{"formula": "Li3MnAmN3", "sg": "R-3, No. 148", "xc": "r2SCAN", "electron density-of-states effective mass [m_e]": 7.3, "electron effective density of states (Nc) at 300 K [cm⁻³]": 4.9e+20, "energy separation to the next conduction band of the same spin [eV]": 0.18, "effective mass (holes) [m_e]": 3.5, "valence band DOS mass [m_e]": 14, "effective density of states in the valence band at 300 K [cm⁻³]": 1.4e+21}
{"formula": "Na3TbEr2Te6", "sg": "C2/m", "xc": "r2SCAN+rVV10", "electron density-of-states effective mass [m_e]": 1.3, "electron effective density of states (Nc) at 300 K [cm⁻³]": 3.5e+19, "energy offset of the second conduction band from the first [eV]": 0.33, "effective mass (holes) [m_e]": 0.51, "valence band DOS mass [m_e]": 1.0, "effective density of states in the valence band at 300 K [cm⁻³]": 2.7e+19}
{"formula": "SrTbAuTe3", "sg": "Cmcm, No. 63", "xc": "r2SCAN+rVV10", "electron density-of-states effective mass [m_e]": 1.2, "electron effective density of states (Nc) at 300 K [cm⁻³]": 3.2e+19, "energy offset of the second conduction band from the first [eV]": 0.00, "effective mass (holes) [m_e]": 0.38, "valence band DOS mass [m_e]": 0.50, "effective density of states in the valence band at 300 K [cm⁻³]": 8.8e+18}
{"formula": "Ca4SbPO", "sg": "I4mm, No. 107", "xc": "r2SCAN", "electron density-of-states effective mass [m_e]": 0.37, "electron effective density of states (Nc) at 300 K [cm⁻³]": 5.7e+18, "energy offset of the second conduction band from the first [eV]": 0.47, "effective mass (holes) [m_e]": 0.48, "valence band DOS mass [m_e]": 1.1, "effective density of states in the valence band at 300 K [cm⁻³]": 3.1e+19}
{"formula": "C2H10MgN8O4", "sg": "P21/c", "xc": "r2SCAN+rVV10", "electron density-of-states effective mass [m_e]": 10, "electron effective density of states (Nc) at 300 K [cm⁻³]": 8.1e+20, "energy offset of the second conduction band from the first [eV]": 0.00, "effective mass (holes) [m_e]": 6.6, "valence band DOS mass [m_e]": 12, "effective density of states in the valence band at 300 K [cm⁻³]": 1.1e+21}
{"formula": "tetragonal Na3SbS4", "xc": "r2SCAN", "electron density-of-states effective mass [m_e]": 1.0, "electron effective density of states (Nc) at 300 K [cm⁻³]": 2.5e+19, "energy offset of the second conduction band from the first [eV]": 0.07, "effective mass (holes) [m_e]": 1.6, "valence band DOS mass [m_e]": 2.5, "effective density of states in the valence band at 300 K [cm⁻³]": 1e+20}
{"formula": "Zn3Ni4Sb2O12", "sg": "C2/c", "xc": "r2SCAN+U", "electron density-of-states effective mass [m_e]": 0.31, "electron effective density of states (Nc) at 300 K [cm⁻³]": 4.3e+18, "energy separation to the next conduction band of the same spin [eV]": 1.28, "effective mass (holes) [m_e]": 2.7, "valence band DOS mass [m_e]": 4.8, "effective density of states in the valence band at 300 K [cm⁻³]": 2.7e+20}
{"formula": "C28H32CdN2O4P2S4", "sg": "P-1, No. 2", "xc": "r2SCAN+rVV10", "electron density-of-states effective mass [m_e]": 13, "electron effective density of states (Nc) at 300 K [cm⁻³]": 1.2e+21, "energy offset of the second conduction band from the first [eV]": 0.90, "effective mass (holes) [m_e]": 25, "valence band DOS mass [m_e]": 9.4, "effective density of states in the valence band at 300 K [cm⁻³]": 7.2e+20}
{"formula": "PbLuAuS3", "sg": "Cmcm, No. 63", "xc": "r2SCAN", "electron density-of-states effective mass [m_e]": 1.5, "electron effective density of states (Nc) at 300 K [cm⁻³]": 4.6e+19, "energy offset of the second conduction band from the first [eV]": 0.00, "effective mass (holes) [m_e]": 0.52, "valence band DOS mass [m_e]": 0.68, "effective density of states in the valence band at 300 K [cm⁻³]": 1.4e+19}
{"formula": "Rb2ReBr2Cl4", "sg": "I4/mmm", "xc": "r2SCAN+rVV10", "electron density-of-states effective mass [m_e]": 3.6, "electron effective density of states (Nc) at 300 K [cm⁻³]": 1.7e+20, "energy separation to the next conduction band of the same spin [eV]": 0.04, "effective mass (holes) [m_e]": 2.4, "valence band DOS mass [m_e]": 3.4, "effective density of states in the valence band at 300 K [cm⁻³]": 1.6e+20}
{"formula": "RbDy2CuSe4", "sg": "Cmcm, No. 63", "xc": "r2SCAN+rVV10", "electron density-of-states effective mass [m_e]": 0.86, "electron effective density of states (Nc) at 300 K [cm⁻³]": 2e+19, "energy offset of the second conduction band from the first [eV]": 0.00, "effective mass (holes) [m_e]": 0.71, "valence band DOS mass [m_e]": 0.85, "effective density of states in the valence band at 300 K [cm⁻³]": 2e+19}
{"formula": "SrCo3(P2O7)2", "sg": "P21/c, No. 14", "xc": "r2SCAN+U", "electron density-of-states effective mass [m_e]": 28, "electron effective density of states (Nc) at 300 K [cm⁻³]": 3.7e+21, "energy separation to the next conduction band of the same spin [eV]": 0.00, "effective mass (holes) [m_e]": 14, "valence band DOS mass [m_e]": 8.4, "effective density of states in the valence band at 300 K [cm⁻³]": 6.1e+20}
{"formula": "C10H17N5O5", "sg": "P21, No. 4", "xc": "r2SCAN+rVV10", "electron density-of-states effective mass [m_e]": 6.0, "electron effective density of states (Nc) at 300 K [cm⁻³]": 3.7e+20, "energy offset of the second conduction band from the first [eV]": 0.01, "effective mass (holes) [m_e]": 3.5, "valence band DOS mass [m_e]": 9.0, "effective density of states in the valence band at 300 K [cm⁻³]": 6.7e+20}
{"formula": "CrAsO4", "sg": "Cmcm", "xc": "r2SCAN+U", "electron density-of-states effective mass [m_e]": 1.1, "electron effective density of states (Nc) at 300 K [cm⁻³]": 2.7e+19, "energy separation to the next conduction band of the same spin [eV]": 0.02, "effective mass (holes) [m_e]": 6.8, "valence band DOS mass [m_e]": 14, "effective density of states in the valence band at 300 K [cm⁻³]": 1.4e+21}
{"formula": "RbP3O8", "sg": "P-3, No. 147", "xc": "r2SCAN", "electron density-of-states effective mass [m_e]": 0.60, "electron effective density of states (Nc) at 300 K [cm⁻³]": 1.2e+19, "energy offset of the second conduction band from the first [eV]": 1.94, "effective mass (holes) [m_e]": 3.6, "valence band DOS mass [m_e]": 5.2, "effective density of states in the valence band at 300 K [cm⁻³]": 3e+20}
{"formula": "CuP2O6", "sg": "C2/c", "xc": "r2SCAN", "electron density-of-states effective mass [m_e]": 11, "electron effective density of states (Nc) at 300 K [cm⁻³]": 9.3e+20, "energy separation to the next conduction band of the same spin [eV]": 3.76, "effective mass (holes) [m_e]": 2.9, "valence band DOS mass [m_e]": 4.6, "effective density of states in the valence band at 300 K [cm⁻³]": 2.4e+20}
{"formula": "AuF3", "sg": "P6122, No. 178", "xc": "r2SCAN+rVV10", "electron density-of-states effective mass [m_e]": 5.2, "electron effective density of states (Nc) at 300 K [cm⁻³]": 3e+20, "energy offset of the second conduction band from the first [eV]": 0.00, "effective mass (holes) [m_e]": 6.4, "valence band DOS mass [m_e]": 13, "effective density of states in the valence band at 300 K [cm⁻³]": 1.2e+21}
{"formula": "Mn5O8", "sg": "R-3m, No. 166", "xc": "r2SCAN+U", "electron density-of-states effective mass [m_e]": 2.8, "electron effective density of states (Nc) at 300 K [cm⁻³]": 1.2e+20, "energy separation to the next conduction band of the same spin [eV]": 0.04, "energy of the opposite-spin conduction band minimum above the CBM [eV]": 0.57, "effective mass (holes) [m_e]": 1.4, "valence band DOS mass [m_e]": 2.0}
{"formula": "Rb3KAg2As2", "sg": "Pm, No. 6", "xc": "r2SCAN+rVV10", "electron density-of-states effective mass [m_e]": 0.53, "electron effective density of states (Nc) at 300 K [cm⁻³]": 9.7e+18, "energy offset of the second conduction band from the first [eV]": 0.11, "effective mass (holes) [m_e]": 4.0, "valence band DOS mass [m_e]": 7.5, "effective density of states in the valence band at 300 K [cm⁻³]": 5.2e+20}
{"formula": "Ba6Ni7F26", "sg": "Immm", "xc": "r2SCAN+U", "electron density-of-states effective mass [m_e]": 6.1, "electron effective density of states (Nc) at 300 K [cm⁻³]": 3.8e+20, "energy separation to the next conduction band of the same spin [eV]": 0.06, "energy of the opposite-spin conduction band minimum above the CBM [eV]": 0.16, "effective mass (holes) [m_e]": 7.3, "valence band DOS mass [m_e]": 5.7}
{"formula": "RbU3O9", "sg": "Cmmm, No. 65", "xc": "r2SCAN+U", "electron density-of-states effective mass [m_e]": 16, "electron effective density of states (Nc) at 300 K [cm⁻³]": 1.6e+21, "energy separation to the next conduction band of the same spin [eV]": 0.00, "valence band DOS mass [m_e]": 29, "effective density of states in the valence band at 300 K [cm⁻³]": 3.9e+21, "energy separation to the next valence band of the same spin [eV]": 0.79}
{"formula": "P4O6S", "sg": "P21/c, No. 14", "xc": "r2SCAN+rVV10", "electron density-of-states effective mass [m_e]": 3.9, "electron effective density of states (Nc) at 300 K [cm⁻³]": 1.9e+20, "energy offset of the second conduction band from the first [eV]": 0.00, "effective mass (holes) [m_e]": 1.2, "valence band DOS mass [m_e]": 1.6, "effective density of states in the valence band at 300 K [cm⁻³]": 5.2e+19}
{"formula": "CrSbO4", "sg": "P21/c, No. 14", "xc": "r2SCAN+U", "electron density-of-states effective mass [m_e]": 0.54, "electron effective density of states (Nc) at 300 K [cm⁻³]": 9.9e+18, "energy separation to the next conduction band of the same spin [eV]": 0.69, "effective mass (holes) [m_e]": 8.0, "valence band DOS mass [m_e]": 16, "effective density of states in the valence band at 300 K [cm⁻³]": 1.6e+21}
{"formula": "K2LaPrO4", "sg": "P2/m, No. 10", "xc": "r2SCAN", "electron density-of-states effective mass [m_e]": 1.0, "electron effective density of states (Nc) at 300 K [cm⁻³]": 2.6e+19, "energy offset of the second conduction band from the first [eV]": 0.07, "effective mass (holes) [m_e]": 1.8, "valence band DOS mass [m_e]": 2.0, "effective density of states in the valence band at 300 K [cm⁻³]": 7.3e+19}
{"formula": "ZrHSCl", "sg": "R3m, No. 160", "xc": "r2SCAN+rVV10", "electron density-of-states effective mass [m_e]": 4.6, "electron effective density of states (Nc) at 300 K [cm⁻³]": 2.4e+20, "energy offset of the second conduction band from the first [eV]": 0.13, "effective mass (holes) [m_e]": 0.96, "valence band DOS mass [m_e]": 5.7, "effective density of states in the valence band at 300 K [cm⁻³]": 3.4e+20}
{"formula": "Cs2SnP2Se6", "sg": "P21/c, No. 14", "xc": "r2SCAN+rVV10", "electron density-of-states effective mass [m_e]": 1.6, "electron effective density of states (Nc) at 300 K [cm⁻³]": 5.1e+19, "energy offset of the second conduction band from the first [eV]": 0.00, "effective mass (holes) [m_e]": 5.3, "valence band DOS mass [m_e]": 6.6, "effective density of states in the valence band at 300 K [cm⁻³]": 4.3e+20}
{"formula": "Rb5GdO4", "sg": "Pmmn, No. 59", "xc": "r2SCAN+rVV10", "electron density-of-states effective mass [m_e]": 0.35, "electron effective density of states (Nc) at 300 K [cm⁻³]": 5.2e+18, "energy separation to the next conduction band of the same spin [eV]": 1.49, "energy of the opposite-spin conduction band minimum above the CBM [eV]": 0.03, "effective mass (holes) [m_e]": 5.0, "valence band DOS mass [m_e]": 5.7}
{"formula": "Zn2P2O7", "sg": "P-1, No. 2", "xc": "r2SCAN", "electron density-of-states effective mass [m_e]": 0.44, "electron effective density of states (Nc) at 300 K [cm⁻³]": 7.3e+18, "energy offset of the second conduction band from the first [eV]": 3.12, "effective mass (holes) [m_e]": 1.6, "valence band DOS mass [m_e]": 2.1, "effective density of states in the valence band at 300 K [cm⁻³]": 7.5e+19}
{"formula": "KHgMnBr5", "sg": "C2/c, No. 15", "xc": "r2SCAN+U+rVV10", "electron density-of-states effective mass [m_e]": 0.58, "electron effective density of states (Nc) at 300 K [cm⁻³]": 1.1e+19, "energy separation to the next conduction band of the same spin [eV]": 0.35, "effective mass (holes) [m_e]": 6.3, "valence band DOS mass [m_e]": 7.2, "effective density of states in the valence band at 300 K [cm⁻³]": 4.8e+20}
{"formula": "CaHAsO4", "sg": "P2/c, No. 13", "xc": "r2SCAN", "electron density-of-states effective mass [m_e]": 0.48, "electron effective density of states (Nc) at 300 K [cm⁻³]": 8.4e+18, "energy offset of the second conduction band from the first [eV]": 2.39, "effective mass (holes) [m_e]": 3.1, "valence band DOS mass [m_e]": 6.9, "effective density of states in the valence band at 300 K [cm⁻³]": 4.5e+20}
{"formula": "AgCrHfS4", "sg": "Imma, No. 74", "xc": "r2SCAN", "electron density-of-states effective mass [m_e]": 0.63, "electron effective density of states (Nc) at 300 K [cm⁻³]": 1.3e+19, "energy separation to the next conduction band of the same spin [eV]": 0.02, "effective mass (holes) [m_e]": 0.93, "valence band DOS mass [m_e]": 1.3, "effective density of states in the valence band at 300 K [cm⁻³]": 3.7e+19}
{"formula": "BiZn2VO6", "sg": "P-1", "xc": "r2SCAN", "electron density-of-states effective mass [m_e]": 7.5, "electron effective density of states (Nc) at 300 K [cm⁻³]": 5.2e+20, "energy offset of the second conduction band from the first [eV]": 0.01, "effective mass (holes) [m_e]": 4.3, "valence band DOS mass [m_e]": 5.7, "effective density of states in the valence band at 300 K [cm⁻³]": 3.4e+20}